Q: What does r²SCAN give for BaCa2CdSi2O8 (P-3m1)?
A: The mean electron mass is 0.43 m_e.

Task: estimate the AK13 result for Hg2Zn2SeTe3 (P-4m2).
Answer: mean electron mass 0.08 m_e

Task: estimate the GGA-PBEsol result for Mg2HgZn2S5 (I-4m2) (lattice fixed to that of Mg2HgZn2Se5).
Answer: mean electron mass 0.16 m_e

Task: estimate the GGA-PBEsol result for YTaN2O (P4mm) (at 10 GPa).
Answer: mean electron mass 0.20 m_e

Task: estimate the mBJ result for hexagonal diamond Si.
Answer: mean electron mass 0.30 m_e
Measurements on Si (phase not stated) find an electron mass of 0.19 m_e (light electrons (smaller of two masses)).

Task: estimate the HSEsol result for Mg2YSbO6 (R3) (applied [0001]–[1-100] shear of +1.2%).
Answer: mean electron mass 0.42 m_e

Q: What does GLLB-SC give for β-Li3N (applied [11-20]–[1-100] shear of +4.5%)?
A: The mean electron mass is 0.43 m_e.

Q: What does GGA-PBEsol give for K2Ti4O9 (C2/m) (-1.2% [010] uniaxial strain) (remark: doubtful: the k-points may have missed a band edge, or a crossing of bands)?
A: The mean electron mass is 2.34 m_e.

Task: estimate the rVV10 result for C6H5N3OTe (P21) (at 6 GPa).
Answer: mean electron mass 1.83 m_e

Task: estimate the GGA-PBEsol result for ScY2AlGaN5 (Cm) (remark: doubtful).
Answer: mean electron mass 1.01 m_e

Q: What does WC give for ZrTiPt2Si2 (P-4m2)?
A: The mean electron mass is 0.51 m_e.

Task: estimate the GGA-PBEsol result for Rb3Cs3Cd6AsP5 (P31m) (remark: doubtful: the gap is so narrow that the bands may be inverted).
Answer: mean electron mass 0.03 m_e

Task: estimate the EV93 result for Mg2Hg3ZnS6 (P3m1) (at 2 GPa).
Answer: mean electron mass 0.18 m_e

Q: What does GGA-PBEsol give for Cs2TaOBr5 (I4mm) (remark: doubtful)?
A: The mean electron mass is 1.12 m_e.

Task: estimate the r²SCAN+D3(BJ) result for AlPS2Se2 (P1).
Answer: mean electron mass 0.69 m_e

Task: estimate the rVV10 result for C10H24P2O4 (C2/m).
Answer: mean electron mass 1.96 m_e